DFT results

Formula, Space group, Method, Volume per atom [A^3/atom]
MgLiCsS₂, C2/m, r²SCAN, 25
Al₃InTe₄, P6₃mc, rVV10, 33
NbNi, P4/nmm, r²SCAN, 14
half-Heusler MgNaP, -, WC, 21